DFT results

Within r2SCAN, Al3Mg2Zn (R-3m) is found to have a states at the Fermi level of 0.42 per eV per atom.
Within HSE06, Li6Nb2O11Sr3 (Pmma) is found to have a computed band gap of 5.2 eV.
Within r2SCAN, PdSiV6 (Pm-3) is found to have a reflectance (450 nm) of 60 %, a reflectance (550 nm) of 64 %, a reflectance (633 nm) of 70 % and a reflectance (650 nm) of 70 %.
Within r2SCAN, MgNbRh2 (I4/mmm) is found to have a reflectance (450 nm) of 54 %, a reflectance (550 nm) of 51 %, a reflectance (633 nm) of 52 % and a reflectance (650 nm) of 53 %.
Hf3ScZr6 (C2/m) was studied in r2SCAN, where its volume equals 23 Å³/atom.
Within r2SCAN+U, H4K2Mn3O12P4 (R-3m) is found to have an electrons per atom (filled shells, K 3p) of 6.0, a band centre from the valence band top (filled shells, K 3p) of -12.27 eV, an electrons per atom (filled shells, Mn 3d) of 5.2, a band centre from the valence band top (filled shells, Mn 3d) of -2.05 eV, an electrons per atom (filled shells, H 1s) of 1.1 and a band centre from the valence band top (filled shells, H 1s) of -4.87 eV.
Within r2SCAN, CoNbPd (Cmcm) is found to have a field gradient Vzz (Nb) of -0.36 ×10²¹ V/m², a field gradient's asymmetry (Nb) of 0.92, a quadrupole coupling size (Nb) of 2.81 MHz, a highest NQR line (Nb) of 0.435 MHz, a field gradient Vzz (Co) of -2.97 ×10²¹ V/m² and a field gradient's asymmetry (Co) of 0.59.
Within r2SCAN+rVV10, Hg3SeS (P21/m) is found to have a volume of 28 Å³/atom.
KEuP4O12 (P21) was studied in r2SCAN, where its hole mass (along [10−1]) equals 8.1 m_e, its hole mass (along b) equals 16 m_e and its hole mass (at 6° from [101]) equals 46 m_e.
C12H14N2O5 (P-1) was studied in r2SCAN+rVV10 shifted to the HSE06 gap, where its refractive index at 589 nm (nearly perpendicular to the bc plane) equals 1.53, its refractive index at 589 nm (at 42° from b) equals 1.82 and its refractive index at 589 nm (at 38° from c) equals 1.93.
Within r2SCAN+rVV10, Cl8FrGa3 (C2/m) is found to have a nearest neighbours (Ga–Cl) of 2.17 Å and a nearest neighbours (Fr–Cl) of 3.54 Å.
Within r2SCAN, CoLaY (Cm) (remark: metallic, and in good metals electrons carry most of the heat) is found to have a bulk over shear modulus of 2.00, a longitudinal sound speed of 3.27 km/s, a transverse sound speed of 1.79 km/s, a mean sound speed of 2.00 km/s, a Debye temperature of 199 K and a minimum lattice thermal conductivity of 0.43 W/(m K).
Sr2MgCu3As4 (P-4m2) was studied in r2SCAN, where its states at the Fermi level equals 0.14 per eV per atom.
Within r2SCAN+rVV10, C22H18Cr2HgO10 (P-1) is found to have a mean electron effective mass of 8.10 m_e.
Within r2SCAN, Eu2Rh5B4 (Fmmm) is found to have a bulk modulus of 176 GPa.
Within r2SCAN+rVV10, AlGeSe3 (P-31m) is found to have a bulk over shear modulus of 1.85, a longitudinal sound speed of 3.59 km/s, a transverse sound speed of 2.01 km/s, a mean sound speed of 2.24 km/s, a Debye temperature of 233 K and a minimum lattice thermal conductivity of 0.52 W/(m K).
Within r2SCAN, GeLa5Ru2 (I4/mcm) is found to have a formation energy of -0.5 eV/atom.
Within r2SCAN+rVV10 shifted to the HSE06 gap, Ce2NpSe6Tl3 (C2/m) is found to have a computed onset above band gap of 0.54 eV, an onset of direct absorption at 10 per μm of 3.17 eV, a direct absorption at 589 nm of 0.00 per μm and an efficiency of an ideal solar cell 0.5 μm thick by direct absorption of 7.3 %.
Within r2SCAN, Ag6O20Te4W3 (C2/c) is found to have an electron mass (at 26° from the normal to the ab plane) of 3.6 m_e, an electron mass (at 9° from [10−1]) of 6.6 m_e and an electron mass (along b) of 13 m_e.
Within r2SCAN, Sr3Ga9Al2 (Immm) is found to have an absorption of a small sphere in water (400 to 700 nm) of 11 μm²/μm³ and an absorption of a small sphere in water (700 to 1350 nm) of 4.8 μm²/μm³.
Na3Sc2Se6Y (C2/m) was studied in r2SCAN, where its distance to the next valence band equals 0.00 eV.
Ge2O7Sn2 (P-1) was studied in r2SCAN, where its mean Bader basin volume (Sn) equals 16.2 Å³, its mean Bader basin volume (Ge) equals 7.8 Å³ and its mean Bader basin volume (O) equals 14.6 Å³.
The 151Eu Mössbauer resonance in EuO8RbTe2 (C2/c) was studied in r2SCAN, where its isomer shift against EuF3 (Eu) equals 1.2 mm/s.
Within r2SCAN, Na3Np2S6Ti (C2/m) is found to have a sizes of spin moments (with spin-orbit coupling, Np) of 3.42 μB, a sizes of spin moments (with spin-orbit coupling, Ti) of 0.98 μB and a net spin moment (with spin-orbit coupling) of 8.74 μB per formula unit.